{"compound": "a-In–Ga–Zn–O with cation ratio In:Ga:Zn = 1:3:6", "system": "Zn atom (neighbours O at 1.84, 1.89 and 1.91 Å; nearest metal Zn at 2.97 Å; 4.65 Å from the defect) at an O vacancy (charge +1; the missing O was bonded to 1 Ga and 3 Zn; nearest metals Zn at 1.8 Å, Ga at 1.8 Å, Zn at 2.4 Å, Zn at 2.7 Å and Zn at 3.3 Å)", "method": "r²SCAN", "remark": "a learned potential made the glass; this form is never the stable one in HSE06", "s-projected atomic spin population (PAW sphere) [electrons]": 0.003, "p component of the local spin magnetization in the PAW sphere [electrons]": 0.004, "d contribution to the atomic spin moment inside the PAW sphere [electrons]": 0.003}
{"compound": "a-InGaZnO4 model prepared by cooling at 3 K/ps", "system": "O atom (neighbours Ga at 1.82 Å (which has 3 O), In at 2.13 Å (5 O), In at 2.19 Å (6 O); 2.79 Å from the defect) at an O vacancy (charge +1; the missing O was bonded to 1 In and 2 Ga; nearest metals Ga at 1.8 Å, Ga at 2.0 Å, In at 2.5 Å, In at 3.2 Å and Ga at 3.7 Å)", "method": "HSE06 on r2SCAN geometries", "remark": "a learned potential made the glass; this form is never the stable one in HSE06", "s-projected atomic spin population (PAW sphere) [electrons]": 0.003, "p component of the local spin magnetization in the PAW sphere [electrons]": 0.082}
{"compound": "amorphous gallium zinc oxide with an atomic Ga:Zn ratio of 2:1", "system": "O atom (neighbours Ga at 1.80 Å (which has 4 O), Ga at 1.94 Å (5 O), Ga at 1.97 Å (3 O); 2.9 Å from the defect) at an O vacancy holding one H (charge 0; as H on metal; the missing O was bonded to 2 Ga and 2 Zn; nearest metals Ga at 1.9 Å, Zn at 2.1 Å, Ga at 2.1 Å, Zn at 3.2 Å and Ga at 3.2 Å)", "method": "HSE06 on r2SCAN geometries", "remark": "a learned potential made the glass; this form is never the stable one in HSE06", "s-projected atomic spin population (PAW sphere) [electrons]": 0.004, "p component of the local spin magnetization in the PAW sphere [electrons]": 0.046}
{"compound": "amorphous indium gallium oxide with an atomic In:Ga ratio of 3:1", "system": "O atom (neighbours Ga at 1.90 Å (which has 3 O), In at 2.14 Å (5 O), In at 2.23 Å (6 O), In at 2.49 Å (6 O); 2.81 Å from the defect) at an O vacancy (charge +1; the missing O was bonded to 2 In and 1 Ga; nearest metals Ga at 2.0 Å, In at 2.3 Å, In at 2.4 Å, Ga at 2.9 Å and In at 3.5 Å)", "method": "r²SCAN", "remark": "a learned potential made the glass; it may ionize in a larger cell; this form is never the stable one in HSE06", "s-projected atomic spin population (PAW sphere) [electrons]": 0.007, "p component of the local spin magnetization in the PAW sphere [electrons]": 0.028}
{"compound": "a-In–Ga–Zn–O with cation ratio In:Ga:Zn = 4:1:1", "system": "In atom (neighbours O at 2.10, 2.12, 2.12, 2.26 and 2.32 Å; nearest metal In at 3.17 Å; 2.23 Å from the defect) with the most spin in its sphere at an O vacancy (charge +1; the missing O was bonded to 4 In; nearest metals In at 2.2 Å, In at 2.2 Å, In at 2.3 Å, In at 2.7 Å and In at 3.8 Å)", "method": "HSE06 on r2SCAN geometries", "remark": "a learned potential made the glass; it may ionize in a larger cell; this form is never the stable one in HSE06", "s-projected atomic spin population (PAW sphere) [electrons]": 0.060, "p component of the local spin magnetization in the PAW sphere [electrons]": 0.031, "d contribution to the atomic spin moment inside the PAW sphere [electrons]": 0.007}
{"compound": "a-In–Ga–Zn–O with cation ratio In:Ga:Zn = 2:1:3", "system": "In atom (neighbours O at 2.09, 2.11, 2.11, 2.14 and 2.22 Å; nearest metal Zn at 3.15 Å; 2.44 Å from the defect) at an O vacancy (charge +1; the missing O was bonded to 2 In, 1 Ga and 1 Zn; nearest metals In at 2.4 Å, In at 2.4 Å, Zn at 2.5 Å, Ga at 2.7 Å and Ga at 3.2 Å)", "method": "r²SCAN", "remark": "a learned potential made the glass; it may ionize in a larger cell; this form is never the stable one in HSE06", "s-projected atomic spin population (PAW sphere) [electrons]": 0.006, "p component of the local spin magnetization in the PAW sphere [electrons]": 0.004, "d contribution to the atomic spin moment inside the PAW sphere [electrons]": 0.001}
{"compound": "amorphous gallium zinc oxide with an atomic Ga:Zn ratio of 1:1", "system": "Zn atom (neighbours O at 1.93, 1.99, 2.01, 2.15 and 2.17 Å; nearest metal Zn at 2.76 Å; 2.98 Å from the defect) at an O vacancy holding one H (charge 0; as H on metal; the missing O was bonded to 3 Ga; nearest metals Ga at 1.8 Å, Ga at 1.9 Å, Ga at 2.3 Å, Zn at 3.1 Å and Zn at 3.2 Å)", "method": "r²SCAN", "remark": "a learned potential made the glass; this form is never the stable one in HSE06", "s-projected atomic spin population (PAW sphere) [electrons]": 0.003, "p component of the local spin magnetization in the PAW sphere [electrons]": 0.003, "d contribution to the atomic spin moment inside the PAW sphere [electrons]": 0.004}
{"compound": "amorphous gallium zinc oxide with an atomic Ga:Zn ratio of 1:5", "system": "O atom (neighbours Zn at 1.97 Å (which has 4 O), Zn at 1.98 Å (4 O), Zn at 2.02 Å (4 O), Zn at 2.05 Å (4 O); 2.67 Å from the defect) at interstitial H (charge 0; as H on metal; nearest metals Zn at 1.7 Å, Zn at 1.8 Å, Zn at 3.0 Å, Zn at 3.2 Å and Zn at 3.3 Å)", "method": "HSE06 on r2SCAN geometries", "remark": "a learned potential made the glass; this form is never the stable one in HSE06", "s-projected atomic spin population (PAW sphere) [electrons]": 0.002, "p component of the local spin magnetization in the PAW sphere [electrons]": 0.066}